DFT results

Compound, System, Theory, CBM depth below vacuum [eV]
zincblende SiGe, "(1 1 0)-oriented surface, H-passivated thin film, t = 15.9 Å", HSE06@PBE, 3.29